Simulation summary

According to r2SCAN, Ag3Zn3Ga2 (C2/m) has an interband ε2 (3 eV) of 11 and an interband ε2 (5 eV) of 3.0.
At the r2SCAN+U level, monoclinic Ce1 F7 Ti1 (P2₁) shows a distance to the next valence band of its spin of 0.00 eV.
According to r2SCAN, cubic Cr1 Ga4 (Im3̄m) has an interband ε2 (3 eV) of 25 and an interband ε2 (5 eV) of 11.
At the HSE06 level, monoclinic Br1 Cr1 La1 O4 (C2/m) shows a calculated least direct gap of 2.00 eV and a calculated band gap with spin-orbit coupling of 1.82 eV.
At the r2SCAN level, CmNiPb (Pnma) shows a sizes of spin moments (with spin-orbit coupling, Cm) of 6.68 μB.
According to r2SCAN, tetragonal Au1 La2 P4 Pd3 (P4̄m2) has a resistivity times mean free path along worst axis of 41.7 ×10⁻¹⁶ Ω m².
According to r2SCAN, hexagonal In1 Rh1 Tm1 (P6̄2m) has an absorption of a small sphere in water (400 to 700 nm) of 18 μm²/μm³ and an absorption of a small sphere in water (700 to 1350 nm) of 6.1 μm²/μm³.
At the r2SCAN shifted to the HSE06 gap level, trigonal F6 Hg1 Te1 (P3̄1c) shows an onset of direct absorption at 1 per μm of 3.15 eV, a calculated onset above band gap of 0.26 eV, an onset of direct absorption at 10 per μm of 3.40 eV, a direct absorption at 589 nm of 0.00 per μm and an efficiency of an ideal solar cell 0.5 μm thick by direct absorption of 2.8 %.